DFT-PBEsol predicts that Li5CoSeO2 (P4/mmm) has a volume per atom of 13.0 A^3/atom.
DFT-r2SCAN predicts that F4MgPb (Cmcm, #63) has a ρ_calc of 6.342 g/cm^3, a mean nearest-neighbor separation of 2.052 angstrom, a unit-cell parameter a of 4.042 angstrom, a cell length c of 5.561 angstrom and an average Pb-site bond length (8 nearest neighbors) of 2.615 angstrom.